Calculations on tetragonal ReGaFeO6 (P-421m) with r²SCAN+rVV10 yield a density of 7.32 g/cm³ and a cohesive energy of 5.49 eV/atom.